Computed values

Calculations on TaTiSi2C4 (space group P3m1) with SG4 yield a density of states N(E) averaged over approximately E_F ± 0.2 eV of 0.290 states/eV per atom.

With r²SCAN, we obtain for potassium thiotellurite (space group Cc) a transverse elastic wave velocity in the polycrystal of 1.812 km/s and a Debye temperature Θ_D from the average sound velocity of 189.8 K.

With GGA-PBEsol, we obtain for stannite-type CZTS (+2.25% uniaxial strain along [100]) a minimum optical phonon frequency ω_min at the Γ point (imaginary modes negative) of 71.40 1/cm.

Calculations on Al4P3As (space group P-4m2) (+1.6% uniaxial strain along [100], other dimensions held) with r²SCAN yield an E_strain of 2.690 meV/atom and a uniaxial stress (tension positive) of 2.540 GPa.

Calculations on HfPd3Zn2 (space group P4/mmm) (on the lattice of NbPd3Zn2) with optB86b-vdW yield a calculated E_gap of 0.00 eV.

With r²SCAN+D3(BJ)-ATM, we obtain for K2LaYTe4 (space group P2/m) (remark: doubtful) an electron effective mass of 0.52 m_e.

Calculations on CuZn2AlS4 (space group I-4) with r²SCAN+D4 yield an electron effective mass of 0.22 m_e.

Calculations on CdGe2ZnO4 (space group Pm) with GGA-PBEsol (remark: doubtful) yield a hole conductivity effective mass (directional harmonic mean) of 1.048 m_e.

Calculations on InGa2Al3Sb6 (space group P3m1) (+2% biaxial strain in the (11-20) plane) with PET-MAD-S 1.6+D3(BJ) (machine-learned potential) (remark: without LO-TO splitting) yield a highest optical phonon frequency at Γ of 315 1/cm.

With GGA-PBEsol, we obtain for SrCaPd2Si2 (space group P4mm) a density of states N(E) averaged over approximately E_F ± 0.2 eV of 0.608 states/eV per atom, a Hill-averaged shear modulus G_H of 32.37 GPa, a Young's modulus E in the Hill approximation of 82.10 GPa, a C11 of 118.5 GPa, a C12 of 25.78 GPa and a C13 of 42.37 GPa.

With HSE, we obtain for IrAg3 (space group Cmmm) a cell volume per atom of 16.4 A^3/atom.

Calculations on B2AsSb (space group R3m) (+0.8% biaxial strain in the (0001) plane) with r²SCAN yield a calculated direct band gap of 1.400 eV.

With GGA-PBEsol, we obtain for In5N4P (space group R3m) a density of states N(E) averaged over approximately E_F ± 0.2 eV of 0.062 states/eV per atom, a Hill-averaged shear modulus G_H of 39.24 GPa, a Young's modulus E in the Hill approximation of 105.5 GPa, a C11 of 176.0 GPa, a C12 of 85.50 GPa and a C13 of 71.65 GPa.

With r²SCAN+rVV10, we obtain for WCo2B4 (space group Immm) a density of states N(E) averaged over approximately E_F ± 0.2 eV of 0.224 states/eV per atom.

With r²SCAN, we obtain for Sc3HfN4 (space group Cmmm) a density ρ of 6.727 g/cm³, an average nearest-neighbor distance of 2.238 Å, a unit cell dimension a of 6.367 Å, a cell length b of 8.996 Å, a unit cell dimension c of 3.184 Å and a mean bond length between the Hf site and its 6 nearest neighbours of 2.230 Å.

With GGA-PBEsol, we obtain for zinc oxide (+2% uniaxial strain along [11-20], other dimensions held) an E_strain of 2.931 meV/atom and a uniaxial stress (tension positive) of 3.962 GPa.

With GGA-PBEsol, we obtain for sodium bismuth sulfide (space group Pm) an enthalpy of formation of -0.70 eV atom⁻¹.

Calculations on aluminum tantalate (space group C2/c) with DD-RSH-CAM yield a calculated direct band gap of 6.274 eV.

With GGA-PBEsol, we obtain for BaCaZnBi2 (space group Cmc21) (+1.5% biaxial strain in the (001) plane, other dimensions held) a minimum optical phonon frequency ω_min at the Γ point (imaginary modes negative) of 39.06 1/cm.

Calculations on Mg2Cd4TeSSe4 (space group C2/m) (-0.75% biaxial strain in the (001) plane) with SevenNet-l3i5 (machine-learned potential) yield a minimum optical phonon frequency ω_min at the Γ point (imaginary modes negative) of 37.19 1/cm.

With GGA-PBEsol, we obtain for YCd2PO6 (space group R-3) a cell volume per atom of 11.1 A^3/atom.

With r²SCAN+D3(BJ), we obtain for YMg2SbO6 (space group R3) an enthalpy of formation of -2.80 eV atom⁻¹.

With vdW-DF3-opt1, we obtain for Y3N2 (space group R-3m) an enthalpy of formation of -1.57 eV atom⁻¹.

With r²SCAN, we obtain for ZrTaSi (space group I4/mmm) (+1.5% shear strain between [001] and [100]) a minimum optical phonon frequency ω_min at the Γ point (imaginary modes negative) of 135.5 1/cm.